r²SCAN predicts that Mn at the Σ3 (111)[1-10] symmetric tilt grain boundary in bcc Mo (one solute atom per 0.69 nm²) (remark: only its sign was checked against measurements) has a free-surface minus interface segregation energy per solute atom (Rice-Wang, negative = embrittling), with the most stable site on either fracture surface of -0.27 eV and a change in ideal work of separation per area, solute in its most stable free-surface site on either side of -0.06 J m⁻².